Computed values

Q: What does DFT-PBEsol give for In2HfBr6 (space group C2/m)?
A: The hole conductivity effective mass (directional harmonic mean) is 1.271 m₀.

Q: What does r2SCAN0 give for BaPdTe (space group F-43m)?
A: The computed band gap is 2.40 eV.